Simulation summary

W(110) (clean surface), surface W atom (bonded to 10 W, and to S of the adsorbate; level with the adsorbate-free surface's top heavy atom; one of 3 alike) beside reacted H2S (split into S (on W) and 2 × H (on W)), coverage 0.88 per nm² / r²SCAN+rVV10 (remark: other products may be lower) / lower end of the W–W bond-length range 2.69 Å / d_max(W–W) 3.30 Å / distance from surface W to the bonded S atom of the adsorbate 2.40 Å